{"formula": "intermetallic HgScAu", "sg": "P-62m, #189", "xc": "PBEsol", "D(E) averaged from about 0.2 eV below to about 0.2 eV above EF [states/eV per atom]": 0.655}
{"formula": "D022 Pd₃Ta", "sg": "I4/mmm, #139", "xc": "BLYP", "D(E) averaged from about 0.2 eV below to about 0.2 eV above EF [states/eV per atom]": 0.395, "⟨vF⟩ [10⁵ m/s]": 5.116}
{"formula": "intermetallic Mo₄W₅", "sg": "C2/m, #12", "case": "(001) plane strained biaxially by -3%", "xc": "r2SCAN", "D(E) averaged from about 0.2 eV below to about 0.2 eV above EF [states/eV per atom]": 0.482, "strain energy Es [meV per atom]": 52.95, "average in-plane normal stress (+ tensile, − compressive) [GPa]": -18.25}
{"formula": "intermetallic V₂CoSn", "sg": "Immm, #71", "case": "keeping the V₂CoGa lattice", "xc": "PBEsol", "D(E) averaged from about 0.2 eV below to about 0.2 eV above EF [states/eV per atom]": 0.747, "⟨vF⟩ [10⁵ m/s]": 3.085}
{"formula": "W4Ir2PtAg", "sg": "Pmm2", "case": "-0.5% biaxial strain in the (001) plane", "xc": "PBEsol", "D(E) averaged from about 0.2 eV below to about 0.2 eV above EF [states/eV per atom]": 0.528, "strain energy Es [meV per atom]": 1.628, "average in-plane normal stress (+ tensile, − compressive) [GPa]": -3.338}
{"formula": "Au5Zn3", "sg": "P4/mmm", "case": "+1% biaxial strain in the (001) plane", "xc": "MS-PBEl", "D(E) averaged from about 0.2 eV below to about 0.2 eV above EF [states/eV per atom]": 0.231}
{"formula": "calcium rhodium germanide (CaRh₃Ge₂)", "sg": "P6/mmm, #191", "case": "-3% strain applied along the [0001] axis", "xc": "r2SCAN", "remark": "doubtful: the k-mesh, or the interpolation on it, may be too coarse", "D(E) averaged from about 0.2 eV below to about 0.2 eV above EF [states/eV per atom]": 0.299}
{"formula": "ZnTiLa₂As₂O₂", "sg": "P-4m2, #115", "case": "+1.5% [100] uniaxial strain, lateral dimensions fixed", "xc": "LDA", "D(E) averaged from about 0.2 eV below to about 0.2 eV above EF [states/eV per atom]": 0.554}
{"formula": "intermetallic Mg₃Pd₄Ga₂", "sg": "P-3m1, #164", "case": "(0001) biaxial strain, ε∥ = +2.4%, ε⊥ = 0", "xc": "SOGGA", "remark": "doubtful", "D(E) averaged from about 0.2 eV below to about 0.2 eV above EF [states/eV per atom]": 0.377, "strain energy Es [meV per atom]": 15.01}
{"formula": "zirconium titanium aluminum phosphide (ZrTi₅AlP₂)", "sg": "Amm2, #38", "xc": "r2SCAN+SOC", "D(E) averaged from about 0.2 eV below to about 0.2 eV above EF [states/eV per atom]": 0.427}
{"formula": "intermetallic Co₆CuAg", "sg": "Pmm2, #25", "case": "at a pressure of 10 GPa", "xc": "LDA", "D(E) averaged from about 0.2 eV below to about 0.2 eV above EF [states/eV per atom]": 1.118, "degree of spin polarisation around EF [%]": -70.98, "maximum site-projected spin moment [Bohr magnetons]": 1.641}
{"formula": "scandium cobalt aluminum germanide (Sc₂CoAlGe)", "sg": "C2/m, #12", "xc": "SG4", "D(E) averaged from about 0.2 eV below to about 0.2 eV above EF [states/eV per atom]": 0.709}